## C-type Dy2O3, Mg(Dy) center, on the 8a site with 6 O neighbours at a mean 2.28 Å
HSE06 results
remark: not checked against measurements
highest thermodynamically stable charge state: 3 e
lowest stable charge state: -1 e

## t-ZrO2, Li(Zr) center
r²SCAN with HSE06 band edges results
highest thermodynamically stable charge state: 2 e
lowest stable charge state: -3 e